Calculated properties

amorphous 3:1:1 indium-gallium-zinc oxide, O atom (bonded to 4 In; 3.75 Å from the defect) at interstitial H (charge -1; as a hydroxyl; nearest metals Ga at 2.5 Å, In at 2.6 Å, In at 2.6 Å, Ga at 2.6 Å and In at 3.1 Å); HSE06 on r2SCAN geometries (remark: such values missed their lab check; a learned potential made the glass; metals trap two of the electrons, and in HSE06 such forms are almost never as stable as charge +1); quadrupole coupling C_Q of ¹⁷O 3.61 MHz
copper (Cu) in Fm-3m, no. 225, random substitution of copper by manganese, 2.9 for every 100 sites of the host lattice, starting from ferromagnetic order; r2SCAN on PBEsol geometries (remark: from only two cells; this functional tends to overestimate metals' moments); mean size of an atom's magnetic moment 0.12 μB; largest size of an atom's magnetic moment 3.89 μB
Ba- and Ta-codoped o-ZrO<sub>2</sub> (Pca2₁), Ba at 6.25% and Ta at 12.5% of the cation sublattice, cell and ions relaxed to zero stress, single Zr<sub>26</sub>Ta<sub>4</sub>Ba<sub>2</sub>O<sub>64</sub> SQS cell, single-domain state, 1 along the long axis, 3 along P measured from the fluorite phase; r2SCAN+rVV10 (remark: not checked against measurements); piezoelectric constant e33 -1.62 C/m²; piezoelectric constant e31 -2.29 C/m²; piezoelectric constant e32 -2.37 C/m²; piezoelectric constant e15 -0.34 C/m²; piezoelectric constant e24 0.60 C/m²
polar Pca2₁ phase of ZrO<sub>2</sub> with 6.25 cat.% La and compensating vacancies on 1.56% of O sites, (111) film, -2% biaxial strain, Zr<sub>30</sub>La<sub>2</sub>O<sub>63</sub> SQS cell, homogeneous polarization switching with polar and spacer layers interchanged; DFT (PBEsol) (remark: not checked against measurements); switching barrier 31.9 meV per formula unit; energy of the reversed state relative to the start, with the dopants left in place 29.0 meV per formula unit; spontaneous polarization (half the charge switched along c) 45.0 μC/cm²
rearranged form of amorphous SiO2 with F, one impact of a neutral 25 eV Kr atom, incident along the normal, on a line that passes 0.56 Å from F 1.4 Å below the top and 0.92 Å from Si 2.3 Å below the top, slab at 0 K, depths below the host's highest atom, negative above it; r2SCAN molecular dynamics (remark: the total energy wasn't well conserved; one trajectory, not a mean; a learned potential made the glass); kinetic energy of the projectile (at 78.2 fs) 3.30 eV; kinetic energy of the projectile (at 144.3 fs) 0.08 eV; kinetic energy of the projectile (at 257.7 fs) 1.56 eV; kinetic energy of the projectile (at 350.1 fs) 1.81 eV; kinetic energy of the projectile (at 410.1 fs) 1.81 eV
an intermediate of the gas-phase ligand exchange WHCl4 + BH3 → WH2Cl3 + BH2Cl, doublet, with both the old and the new bonds, off the path; ωB97X-V; W-B distance (additional bond between the two reactants) 2.64 Å; W-B Mayer bond order (additional bond between the two reactants) 0.20; total Hirshfeld charge on the first reactant's atoms 0.15 e; net spin population on the first reactant's atoms 1.00
bare AlN(10-10) surface, intact adsorbed GaEt3, areal coverage of 1.08 per square nanometer; r2SCAN on r2SCAN+rVV10 geometries (remark: at best metastable, as a reacted form is lower); shift of the vacuum level by the adsorbate (relative to the adsorbate-free surface) -0.76 eV
tetragonal phase of HfO<sub>2</sub> (space group P42/nmc) with La substituting 12.5% of cation sites and charge-compensating vacancies on 3.12% of O sites, the dopants stacked in consecutive adjacent cation planes normal to the polar phase's a axis, no external stress, supercell composition Hf<sub>28</sub>La<sub>4</sub>O<sub>62</sub>; r2SCAN+rVV10 (remark: not checked against measurements; the tetragonal cell is distorted, and is tetragonal only on average); computed band gap (counting any defect levels) 4.69 eV
baddeleyite-type hafnium dioxide, Lu<sub>Hf</sub>-Ti<sub>Hf</sub>, charge 0, spin 1/2, about C1 symmetry, nucleus: O with 3 Hf at 2.04 to 2.15 Å, 2.74 Å from the atom with the most spin; r2SCAN on HSE06 geometries (remark: in a test radical the isotropic part was over 25% off the all-electron value); isotropic ¹⁷O hyperfine coupling a -9.22 MHz; axial ¹⁷O hyperfine coupling b (A∥ = a + 2b) -8.69 MHz
clean W(110) surface, C atom (bonded to 3 H and C; one of 4 alike) of intact adsorbed SiH3(NiPr2), areal coverage of 0.88 per square nanometer; PBEsol ΔSCF on r2SCAN+rVV10 geometries (remark: not checked against measurements; partly dissociated, with a bond stretched by over 18%; at best metastable, as a reacted form is lower; the hole is probably overscreened in this small cell); core-level C 1s binding-energy shift (relative to C bonded to 3 H and C in gaseous SiH3(NiPr2), after adding the adsorbate-free surface's work function) -0.40 eV
amorphous Ga<sub>2</sub>O<sub>3</sub>, O atom (bonded to 3 Ga; 2.60 Å from the defect) at interstitial H (charge -1; as a hydroxyl; nearest metals Ga at 2.5 Å, Ga at 2.5 Å, Ga at 2.7 Å, Ga at 2.9 Å and Ga at 3.1 Å); HSE06 on r2SCAN geometries (remark: such values missed their lab check; a learned potential made the glass; metals trap two of the electrons); quadrupole coupling C_Q of ¹⁷O 5.61 MHz
pristine α-Al<sub>2</sub>O<sub>3</sub>(0001), surface O atom (bonded to 3 Al, and to Sn of the adsorbate; 0.1 Å below the adsorbate-free surface's top heavy atom; one of 2 alike) beside intact adsorbed SnCl4, areal coverage of 0.73 per square nanometer; r2SCAN ΔSCF on r2SCAN+rVV10 geometries (remark: its lab check passed, but had no case like this; partly dissociated, with a bond stretched by over 18%; at best metastable, as a reacted form is lower); core-level O 1s binding energy (from the vacuum level of the adsorbate-free surface, calibrated to one measured line) 536.13 eV; core-level O 1s binding-energy shift (relative to the substrate's own line) 0.79 eV; initial-state part of the O 1s shift (relative to the substrate's own line) 0.97 eV; final-state (screening) part of the O 1s shift (relative to the substrate's own line) -0.18 eV
a-In-Zn-O (cation ratio In:Zn = 1:2), O atom (bonded to 3 In and 1 Zn; 3.19 Å from the defect) at interstitial H (charge -1; as a hydroxyl; nearest metals In at 2.5 Å, In at 2.6 Å, In at 2.8 Å, In at 2.9 Å and In at 3.3 Å); LAK on r2SCAN geometries (remark: such values missed their lab check; a learned potential made the glass; metals trap two of the electrons, and in HSE06 such forms are almost never as stable as charge +1; includes a lasting rearrangement of the glass); quadrupole coupling C_Q of ¹⁷O -2.64 MHz
reaction cyclo[C(CH3)N(CH3)SiH2N(CH3)]* → SiH2N(C(CH3)(NCH3))(CH3)* on Ni/Si-terminated NiSi(010) (axes b < a < c); optB88-vdW//rev-vdW-DF2 (remark: not checked against measurements); reaction energy (each species adsorbed separately) -0.12 eV
CH2CHCCCHCHC adsorbed on Ir(100); optB88-vdW//rev-vdW-DF2 (remark: the same calculation in rev-vdW-DF2 missed its lab check); formation energy (against CH4(g) and H2(g)) 5.65 eV
x = 1.75 composition of a-SiOₓ modeled by Si<sub>40</sub>O<sub>70</sub>, reaction Si-Si + HCl → Si-Cl + H-Si of one molecule with one Si-Si bond, at a 2.29 Å bond chosen as representative, where the Si under attack is bound to 3 O and 1 Si and the departing Si to 3 O and 1 Si, the latter's back bonds at 108°, 109° and 111° to the bond; transition-state theory on r2SCAN+rVV10 (remark: not checked against measurements; the glass is a bond-switching model; other bonds change too; no tunnelling or back reaction); log10 of the prefactor in s⁻¹ (including the zero-point term, 25 °C) 11.8; log10 of the rate constant in s⁻¹ (once the molecule is beside the bond, 400 °C) -3.6; log10 of the rate per bond in s⁻¹ (in equilibrium with the gas at 1 bar, 400 °C) -7.0; log10 of the prefactor in s⁻¹ (including the zero-point term, 400 °C) 11.9; log10 of the rate constant in s⁻¹ (once the molecule is beside the bond, 900 °C) 3.0; log10 of the rate per bond in s⁻¹ (in equilibrium with the gas at 1 bar, 900 °C) -1.5
reaction AlH2(Me-amd)* → AlH(Me-amd)* + H* on Al/Cu-terminated η2-CuAl(001) (axes b < c < a), Me-amd: N,N'-dimethylacetamidinate; RPBE//rev-vdW-DF2 (remark: the barrier may be too low, as DFT didn't follow the whole path); activation barrier from the adsorbed reactant 0.55 eV; energy of the transition state relative to the gas-phase reactant -0.22 eV
HF adsorbate on a tetragonal MoSi<sub>2</sub>(112) slab with Si termination and a pre-existing F adlayer of 9.7 atoms nm⁻², surface cell area 1.24 nm²; rev-vdW-DF2 (remark: this method missed its lab check on clean surfaces; the surface itself rearranges; may include a further rebuilding of the surface); adsorption energy (negative if bound) -0.32 eV; change in adsorption energy from the clean surface (positive if weaker) -0.06 eV
polar orthorhombic (Pca21) HfO2 with Al on 12.5% of the cation sites and compensating vacancies on 3.12% of the O sites, clamped to the polar phase's (001) plane at 0% biaxial strain, in its own lowest orientation, one quasi-random Hf28Al4O62 cell; HSE06 on r2SCAN+rVV10 geometries (remark: not checked against measurements; a more distorted form of the stress-free polar phase is lower); energy relative to the polar Pca21 film 0.0 meV per formula unit
clean Ru(0001) surface, one impact of a neutral 5 eV Cl atom, incident perpendicular to a 0 K slab, targeted 0.1 Å from the uppermost Ru atom, undeflected path passing 0.10 Å from a top Ru atom and 1.48 Å from one 2.0 Å below the top, depths positive below and negative above the uppermost host atom; r2SCAN molecular dynamics (remark: one trajectory, not a mean); kinetic energy of the projectile (at 1.3 fs) 6.75 eV; kinetic energy of the projectile (at 11.4 fs) 7.82 eV; kinetic energy of the projectile (at 20.8 fs) 8.16 eV; kinetic energy of the projectile (at 32.2 fs) 0.20 eV; kinetic energy of the projectile (at 38.4 fs) 1.56 eV; kinetic energy of the projectile (at 55.9 fs) 2.31 eV
lone Ga ad-atom on Pt(100); transition-state theory on r2SCAN+rVV10 (remark: this method missed its lab check on barriers); rate per path of hopping in the easiest direction (25 °C) 2.2e-05 s⁻¹; rate per path of hopping in the easiest direction (100 °C) 0.070 s⁻¹; rate per path of hopping in the easiest direction (250 °C) 700 s⁻¹; rate per path of hopping in the easiest direction (400 °C) 120000 s⁻¹
β-ZrF<sub>4</sub>(100) with one extra ZrF<sub>4</sub> unit, ligand transfer F* + Zn(C2H5)2 → C2H5* + ZnF(C2H5), which hands C2H5 to the added Zr atom (originally bonded to 6 F), 1.54 nm² surface cell; rev-vdW-DF2//r2SCAN+rVV10 (remark: not checked against measurements); adsorption energy before reaction (negative if bound) -0.54 eV; reaction energy (from the separated reactants to the adsorbed products, before desorption) -0.37 eV; reaction energy (from the separated reactants to the separated products, in the surface's lowest form found) 0.80 eV
diamond cubic elemental silicon in Fd-3m, no. 227, Al<sub>Si</sub>-Te<sub>Si</sub>, charge 0, spin 1/2, about C3v symmetry, nucleus: Si with 4 Si at 2.35 to 2.36 Å, 3.64 Å from the atom with the most spin, mean of 6 alike; hybrid DFT (HSE06) (remark: the cell is far too small for this state; the isotropic part lacks core polarization); isotropic ²⁹Si hyperfine coupling a -11.0 MHz; axial ²⁹Si hyperfine coupling b (A∥ = a + 2b) -0.50 MHz
fluorinated ZnO(10-10) surface of wurtzite, 11.9 F per nm², surface Zn atom (bonded to 3 F and O, and to Cl of the adsorbate; 1.3 Å below the adsorbate-free surface's top heavy atom) beside reacted TaCl5 (split into Cl4Ta (on F, O and Zn) and Cl (on Zn)), areal coverage of 0.75 per square nanometer; PBEsol ΔSCF on r2SCAN+rVV10 geometries (remark: its lab check passed, but had no case like this; the surface is metastable, as it has a lower form; its calibration, in a metal, may not carry over; other products may be lower); core-level Zn 2p3/2 binding energy (from the vacuum level of the adsorbate-free surface, calibrated to one measured line) 1028.23 eV
the reaction H2O2* → OOH* + H* on Ni(111); RPBE//rev-vdW-DF2 (remark: only an estimate, as no saddle converged; a reactant or product has no intact minimum; further bonds break past the saddle); activation barrier from the adsorbed reactant 0.72 eV; energy of the transition state relative to the gas-phase reactant 0.68 eV
gaseous SbHCl2, name: dichlorohydridoantimony; G0W0@ωB97X-D3(BJ)//ωB97X-D3(BJ); binding energy of occupied level 1 (counted from the highest, with levels of like energy grouped) 10.3 eV
the Σ67 (337)[1-10] symmetric tilt grain boundary in rock-salt MgO; DFT (PBEsol) (remark: not checked against measurements); work of separation 2.11 J/m²
4H-carborundum, Mg<sub>Si</sub>-O<sub>C</sub>, 4H polytype, charge -1, spin 1/2, on the hexagonal site of C and the quasi-cubic site of Si, about Cs symmetry, nucleus: C with 4 Si at 1.88 to 1.90 Å, 4.45 Å from the atom with the most spin; r2SCAN on HSE06 geometries (remark: in a test radical the isotropic part was over 25% off the all-electron value); isotropic ¹³C hyperfine coupling a 29.3 MHz; axial ¹³C hyperfine coupling b (A∥ = a + 2b) 1.98 MHz
elementary step SiH<sub>4</sub>* → SiH<sub>3</sub>* + H* on the Co/Si-terminated CoSi(100) surface precovered by 3.2 Me-amd nm⁻², 1.56 nm² cell, Me-amd: N,N'-dimethylacetamidinate; optB88-vdW//rev-vdW-DF2 (remark: not checked against measurements; it may split as it lands; the layer rearranges into a lower form than its reference; the layer has a lower arrangement that the search missed); reaction energy (each species adsorbed separately) -0.33 eV
CuAl<sub>2</sub> (θ phase) (211) twin boundary with Zn on Al sites, one solute per 0.74 nm² of boundary area; DFT (r2SCAN) (remark: not checked against measurements); Rice-Wang change in the work of separation per solute atom (negative if embrittling) (solute at its most stable site on either fracture surface) -0.19 eV; change in the work of separation per area (solute at its most stable site on either fracture surface) -0.04 J/m²; free-surface segregation energy from a substitutional site in bulk CuAl2 (negative if bound) (solute at its most stable site on either fracture surface) -0.43 eV
diamond-cubic germanium in Fd-3m, no. 227, Al<sub>Ge</sub>-C<sub>Ge</sub>, global-minimum configuration found for each charge state; hybrid DFT (HSE06); isotropic principal value of the elastic dipole (positive if it expands the crystal) (charge -1, Fermi level at the valence band top) -12.2 eV
AlCTa<sub>2</sub> in P6<sub>3</sub>/mmc, no. 194, Mg<sub>Al</sub> center; optB86b-vdW on r2SCAN geometries (remark: not checked against measurements); solution energy (against bulk Mg and bulk Al) 0.92 eV